Calculated properties

r2SCAN+rVV10 gives a free-standing (011) film of 8 cation layers cut from antipolar orthorhombic (Pbca) Hf0.5Zr0.5O2 (indexed on a 10.0 × 5.2 × 5.1 Å cell, Hf and Zr in alternate planes, with 3 H2O taken up on each face per 73 Å² cell) (remark: this method missed its lab check) a surface energy (mean of both faces, relative to the crystal and free H2O at 0 K) of 0.69 J/m2 and an E<sub>ads</sub> per H<sub>2</sub>O on the clean slab (negative if exothermic) of -2.088 eV.